DFT results

1. xenotime-type gadolinium arsenate: optB88-vdW+U+SOC largest spin moment on one atom 6.795 μB, largest orbital moment on one atom, in size 0.009 μB
2. MnPtSe2S2 [No. 8], (1,1) superlattice: rev-vdW-DF2 largest spin moment on one atom 2.770 μB